First-principles data

HSE06 predicts that the lanthanum–copper complex (La_Hf–Cuᵢ) in monoclinic HfO₂ (charge +1, spin 1/2, about C1 symmetry, nucleus: La with 7 O at 2.23 to 2.46 Å, part of the defect, 3.07 Å from the atom with the most spin) (remark: hardly checked against measurements for such a metal; the isotropic part lacks core polarization) has an isotropic HFCC for lanthanum-139 of -4.59 MHz and a lanthanum-139 axial hyperfine parameter b (with A∥ = a + 2b) of 0.50 MHz. r2SCAN on HSE06 geometries predicts that the lanthanum–titanium complex (La_Hf–Ti_Hf) in HfZrO₄ (#7) (polar orthorhombic phase, Hf and Zr in alternate (001) planes, charge 0, spin 1/2, about C1 symmetry, nucleus: La with 8 O at 2.21 to 3.00 Å, part of the defect, 4.7 Å from the atom with the most spin) (remark: hardly checked against measurements for such a metal; a lower, rearranged state exists; the isotropic part lacks core polarization) has an isotropic HFCC for lanthanum-139 of 29.2 MHz and a lanthanum-139 axial hyperfine parameter b (with A∥ = a + 2b) of 12.3 MHz. PBEsol on HSE06 geometries predicts that the yttrium–vacancy complex (Y_La–V_O) in hexagonal La₂O₃ (charge -1, spin 1/2, on the O site with 6 La at a mean 2.73 Å, about C1 symmetry, nucleus: La with 7 O at 2.31 to 2.77 Å, 3.96 Å from the atom with the most spin) (remark: this charge is never the stable one; the defect's images may have set the spin's place; the isotropic part lacks core polarization) has an isotropic HFCC for lanthanum-139 of 13.4 MHz and a lanthanum-139 axial hyperfine parameter b (with A∥ = a + 2b) of 0.35 MHz. DD-PBE0 on HSE06 geometries gives Hf on Al's site next to La on Al's site in α-Al2O3 (R-3c) (charge +2, spin 1/2, about C1 symmetry, nucleus: La with 11 O at 2.13 to 3.06 Å, part of the defect, 4.13 Å from the atom with the most spin) (remark: the isotropic part lacks core polarization) an isotropic HFCC for lanthanum-139 of 57.5 MHz and a lanthanum-139 axial hyperfine parameter b (with A∥ = a + 2b) of 43.1 MHz. HSE06 gives La on Zr's site next to Ta on Zr's site in monoclinic ZrO2 (P21/c) (charge +1, spin 1/2, about C1 symmetry, nucleus: La with 7 O at 2.24 to 2.46 Å, part of the defect, 4.42 Å from the atom with the most spin) (remark: hardly checked against measurements for such a metal; a lower, rearranged state exists; the isotropic part lacks core polarization) an isotropic HFCC for lanthanum-139 of 85.1 MHz and a lanthanum-139 axial hyperfine parameter b (with A∥ = a + 2b) of 28.3 MHz. PBEsol on HSE06 geometries gives La on Zr's site next to Y on Zr's site in ZrSiO4 (I41/amd) (charge 0, spin 1, about C1 symmetry, nucleus: La with 8 O at 2.30 to 2.48 Å, part of the defect, 4.85 Å from the atom with the most spin) (remark: the defect's images may have set the spin's place; the isotropic part lacks core polarization) an isotropic HFCC for lanthanum-139 of 6.56 MHz and a lanthanum-139 axial hyperfine parameter b (with A∥ = a + 2b) of 17.1 MHz.